{"formula": "alumina", "sg": "Pbca, orthorhombic", "case": "at T = 600 K", "xc": "DFT (r2SCAN)", "a-axis lattice thermal conductivity [W/m·K]": 10, "κ_L,b [W/m·K]": 8.8, "κ_ph ∥ c [W/m·K]": 8.8}